Calculated properties

| Formula | Space group | System | Method | Remark | Result | expt. |
|---|---|---|---|---|---|---|
| Si7C6Ge | Imm2 | -0.8% uniaxial strain along [001] | GGA-PBE | - | DOS within ~0.4 eV of EF 0.070 states/eV per atom; strain energy per atom 0.549 meV atom⁻¹; applied uniaxial stress (σ > 0 for tension) -1.756 GPa | - |
| Sn₂Si₆C₇Ge | P3m1 | (0001) biaxial strain, ε∥ = +2.4%, ε⊥ = 0 | LDA | - | DOS within ~0.4 eV of EF 0.093 states/eV per atom; mean biaxial stress (tension positive) 8.522 GPa | - |
| Hf3Ti2MoN6 | Pm | -2.4% biaxial strain in the (010) plane | LDA | - | DOS within ~0.4 eV of EF 0.396 states/eV per atom | - |
| CoPdSi₄ | I4₁/amd | - | GGA-PBE | - | DOS within ~0.4 eV of EF 0.216 states/eV per atom | - |
| delta-MoN | P6₃mc | uniaxial strain ε = +3% along [0001] | GGA-PBEsol | - | DOS within ~0.4 eV of EF 0.445 states/eV per atom; strain energy per atom 17.28 meV atom⁻¹; applied uniaxial stress (σ > 0 for tension) 18.28 GPa | - |
| ordered TiGe₀.₂₅Si₁.₇₅ | C2 | uniaxial strain ε = +2.4% along [001] | GGA-PBE | - | DOS within ~0.4 eV of EF 0.393 states/eV per atom; strain energy per atom 8.841 meV atom⁻¹; applied uniaxial stress (σ > 0 for tension) 7.843 GPa | - |
| Fe₂PtNi | P4mm | - | GGA-PBEsol | - | DOS within ~0.4 eV of EF 0.836 states/eV per atom; spin polarization near the Fermi level -44.45 %; largest local magnetic moment (spin contribution) 2.757 μB | - |
| CsCl-type MnHg | Pm3̄m | +3% equibiaxial strain in (111) | GGA-PBE | - | DOS within ~0.4 eV of EF 0.632 states/eV per atom; largest local magnetic moment (spin contribution) 3.893 μB; mean biaxial stress (tension positive) 4.311 GPa | unstrained MnHg (Pm-3m): ordered moment = 3.7 μB (powder, for Mn, neutron diffraction) |
| W2MoReS8 | Pmm2 | +1.5% biaxial strain in the (010) plane, other dimensions held | GGA-PBE | - | DOS within ~0.4 eV of EF 0.238 states/eV per atom | - |
| ordered MoS₀.₇₅Te₁.₂₅ | Pm | +3% equibiaxial strain in (001) | r2SCAN+rVV10 | - | DOS within ~0.4 eV of EF 0.359 states/eV per atom | - |
| MgTi₄O₈ | R3̄m | - | LDA | - | DOS within ~0.4 eV of EF 0.336 states/eV per atom | - |
| spinel CuRh₂Se₄ | - | at 20 GPa | GGA-PBEsol | - | DOS within ~0.4 eV of EF 0.394 states/eV per atom | - |
| InBiGaAlSb₄ | Aem2 | - | LDA | - | DOS within ~0.4 eV of EF 0.271 states/eV per atom | - |
| Sb | P4/mmm | - | r2SCAN+D4 | doubtful | DOS within ~0.4 eV of EF 0.526 states/eV per atom; ΔE (vs. Pm3̄m phase) -8.10 meV atom⁻¹ | - |
| Au5Ag6In3 | P3m1 | - | GGA-PBEsol | - | DOS within ~0.4 eV of EF 0.269 states/eV per atom | - |
| ReMoO₆ | P42₁2 | - | r2SCAN+rVV10 | - | DOS within ~0.4 eV of EF 0.177 states/eV per atom | - |